Relaxed structures from a DFT study of B on Mg's site next to Li on Mg's site in MgO (Fm-3m)

They can include metastable forms, forms that only their symmetry keeps from distorting, and reference structures, such as a clean host or a free molecule. Many lattices were held, and may come from another functional. Learned potentials proposed many of the starting structures, and made any amorphous part.

A supercell with the defect (1 B, 1 Li, 78 Mg and 80 O atoms, charge +1, net moment 1 μB), relaxed in HSE06:
160
Lattice="4.2038 8.4076 -8.4076 8.4076 8.4076 4.2038 8.4076 -8.4076 4.2038" pbc="T T T"
O 6.305 6.304 -6.326
Mg 6.31 8.417 -6.316
Mg 8.416 10.52 -6.296
O 8.443 12.624 -6.284
Mg 4.304 6.294 -6.212
Mg 12.536 0.031 -4.201
O 8.393 2.118 -4.206
Mg 10.495 2.148 -4.211
Mg 4.217 4.184 -4.187
O 6.304 4.21 -4.205
Mg 8.401 4.203 -4.214
O 10.509 4.217 -4.207
Mg 12.613 4.21 -4.199
O 4.183 6.31 -4.2
Mg 6.328 6.302 -4.201
O 8.409 6.308 -4.215
Mg 10.514 6.3 -4.208
O 6.31 8.411 -4.217
Mg 8.413 8.405 -4.213
O 10.507 8.385 -4.208
Mg 10.549 10.418 -4.201
O 12.598 10.468 -4.206
O 8.458 10.55 -4.203
O 10.563 12.936 -4.168
O 12.283 14.659 -4.168
B 11.088 14.132 -3.69
Mg 10.516 0.034 -2.183
O 8.438 -0.03 -2.116
O 12.604 -0.029 -2.112
O 2.097 2.094 -2.089
Mg 4.205 2.093 -2.093
O 6.307 2.099 -2.096
Mg 8.41 2.099 -2.117
O 10.511 2.118 -2.096
Mg 12.609 2.114 -2.102
O 14.719 2.101 -2.1
O 4.206 4.206 -2.094
Mg 6.31 4.187 -2.119
O 8.402 4.211 -2.103
Mg 10.507 4.208 -2.099
O 12.608 4.207 -2.099
Mg 14.704 4.206 -2.096
O 6.304 6.31 -2.138
Mg 8.421 6.305 -2.121
O 10.5 6.305 -2.097
Mg 12.602 6.306 -2.101
O 14.688 6.305 -2.115
Mg 16.763 6.317 -2.055
O 8.405 8.408 -2.108
Mg 10.512 8.392 -2.093
O 12.6 8.405 -2.096
Mg 14.705 8.415 -2.095
Mg 8.405 10.507 -2.11
O 10.511 10.506 -2.119
Mg 12.625 10.523 -2.121
O 14.71 10.51 -2.107
Mg 16.809 10.516 -2.1
Mg 14.695 12.593 -2.125
Mg 10.522 12.507 -2.004
O 12.599 12.62 -2.045
Mg 6.303 6.312 -0.141
O 10.508 -4.187 0.012
Mg 6.319 -2.102 -0.016
O 8.458 -2.109 -0.049
O 2.059 -0.048 0.008
Mg 4.214 -0.001 0.001
O 6.318 0 -0.003
Mg 8.422 -0.007 -0.021
O 10.518 -0.046 -0.046
Mg 12.606 0.012 -0.004
Mg 2.097 2.098 0.008
O 4.207 2.098 0.011
Mg 6.316 2.094 -0.003
O 8.407 2.092 -0.009
Mg 10.505 2.101 -0.008
O 12.606 2.093 -0.004
Mg 14.715 2.112 -0.005
Mg 4.208 4.205 0.014
O 6.304 4.229 0.003
Mg 8.414 4.194 -0.007
O 10.505 4.21 0.003
Mg 12.599 4.2 0.005
O 14.696 4.193 0
Mg 16.787 4.277 0.001
O 8.376 6.309 0.005
Mg 10.506 6.3 0.006
O 12.591 6.307 0.01
Mg 14.669 6.32 -0.006
O 16.681 6.313 -0.021
Mg 8.401 8.405 0.009
O 10.495 8.398 0.012
Mg 12.604 8.413 0.003
O 14.693 8.421 0.002
Mg 16.856 8.368 -0.013
O 18.909 8.544 -0.02
Mg 10.511 10.483 0.027
O 12.598 10.506 0.01
Mg 14.716 10.501 -0.005
Mg 10.512 -2.106 0.104
O 19.027 6.193 1.768
Mg 16.785 6.298 2.018
O 4.207 -4.198 2.098
Mg 6.308 -4.198 2.094
O 8.417 -4.196 2.099
Mg 10.512 -4.216 2.127
Mg 4.223 -2.108 2.1
O 6.32 -2.102 2.086
Mg 8.406 -2.102 2.11
O 10.517 -2.103 2.127
Mg 12.609 -2.1 2.103
O 4.21 0.004 2.099
Mg 6.319 -0.011 2.09
O 8.415 -0.011 2.087
Mg 10.509 0.009 2.114
O 12.613 -0.005 2.099
Mg 14.713 0.016 2.081
O 6.314 2.126 2.134
Mg 8.416 2.116 2.115
O 10.508 2.093 2.094
Mg 12.606 2.105 2.103
O 14.721 2.1 2.098
Mg 6.343 4.187 2.094
O 8.394 4.211 2.06
Mg 10.487 4.193 2.121
O 12.608 4.202 2.1
Mg 14.704 4.204 2.097
O 16.848 4.208 2.092
O 6.284 6.326 2.059
Mg 8.419 6.267 2.096
O 10.476 6.3 2.143
Mg 12.613 6.301 2.103
O 14.701 6.303 2.105
O 8.392 8.375 2.125
Mg 10.495 8.397 2.122
O 12.599 8.402 2.115
Mg 14.715 8.405 2.09
O 8.419 -6.286 4.207
O 10.522 -4.202 4.215
O 8.405 -2.104 4.202
Mg 10.505 -2.1 4.217
O 12.641 -2.102 4.222
Mg 8.42 -0.012 4.206
O 10.516 -0.004 4.205
Mg 12.61 0.006 4.216
O 14.716 -0.022 4.214
Mg 10.498 2.112 4.204
O 12.619 2.096 4.199
Mg 14.715 2.107 4.203
O 16.824 2.098 4.203
Li 8.561 4.044 4.159
O 10.544 4.214 4.203
Mg 12.621 4.191 4.202
O 14.726 4.208 4.191
Mg 16.811 4.207 4.204
Mg 10.598 6.267 4.21
O 12.632 6.309 4.206
O 12.612 0.001 6.302
O 14.719 2.128 6.285
Mg 16.813 2.111 6.312
Mg 14.703 0.054 6.351
